Simulation summary

Formula & Space group & Case & measured & Method & Result \\
\hline
Ge1 N4 Si2 & #6 & +1% [010] uniaxial strain & - & GFN1-xTB (tight binding) & energy relative to the unstrained cell 1.050 meV/atom; uniaxial stress, positive in tension 2.957 GPa \\
rutile-type SiO$_{2}$ & - & - & a = 4.18, c = 2.667 Å (stishovite), density = 4.28 g/cm³ (stishovite, ambient conditions) & DFT-LDA & lattice constant a 4.171 Å; lattice constant c 2.677 Å; density 4.283 g/cm³; mean distance to the nearest neighbour 1.763 Å; shortest distance from O to its first shell of neighbours 1.763 Å; longest distance from O to its first shell of neighbours 1.802 Å \\
Bi1 Cr1 Mo1 Sb3 & #6 & - & - & DFT (PBEsol) & magnetic moment 0.52 μB per atom \\
O3 Sr1 Zr1 & #38 & - & O3 Sr1 Zr1 (Pnma): formation enthalpy = -3.6634 eV/atom (298 K) & SevenNet-l3i5 (machine-learned potential) & formation energy -3.20 eV per atom \\
Ba2TiSnO6 & P4/mmm & - & - & HSEsol & computed smallest direct gap 4.444 eV \\
CoAl7 & P2/m & +3% biaxial strain in the (001) plane, other dimensions held & - & DFT (PBEsol) & computed band gap 0.00 eV \\
Pt1 Te4 V1 & #10 & at a pressure of 2 GPa & - & DFT (PBEsol) & lattice constant a 5.561 Å; lattice constant b 3.791 Å; lattice constant c 6.797 Å; density 8.768 g/cm³; mean distance to the nearest neighbour 2.668 Å; shortest distance from Pt to its first shell of neighbours 2.655 Å \\
H6 Mg1 Tl2 Zn1 & #225 & - & - & WC & computed smallest direct gap 0.805 eV \\